Computed values

At the r2SCAN-L level, a neutral La-on-Mg antisite in MgLa2Y (P4mm) (32-atom cell) shows a density of states within about 0.4 eV of the Fermi level of 1.375 states/eV per atom. According to r2SCAN+D3(BJ), Sn4ZrS2Se8 (Cm, no. 8) has a volume of 25.8 Å³/atom. According to HSE06, a (010)-oriented surface of CrNb5 (Cmmm, no. 65) (20.0 Å film) has a density of states within about 0.2 eV of the Fermi level of 0.959 states/eV per atom. According to r2SCAN+D3(BJ), Si_Al in AlLaBaS4 (P21/m, no. 11) (1 in 4) has a calculated widest gap near the Fermi level of 2.119 eV and a calculated gap between filled and empty levels of 0.000 eV. At the optPBE-vdW level, Sn_Mg in Pt2LaMg2 (P2/m, no. 10) (1 in 12) (remark: doubtful: it includes the strain energy of another functional's geometry) shows a substitution energy of 0.18 eV. At the PBEsol level, MnSe (R-3m, no. 166) (remark: not the ground state) shows a lattice constant a of 3.727 Å and a lattice constant c of 26.27 Å. At the HSEsol level, FeDySi (P4/nmm, no. 129) shows a net magnetic moment of 1.84 μB/atom. In the lab, it shows a saturation moment per atom of 1.73 μB (PbFCl type). At the r2SCAN+D3(BJ) level, ZrTaSe4 (P-3m1) shows a lattice constant a of 3.634 Å and a lattice constant c of 12.39 Å.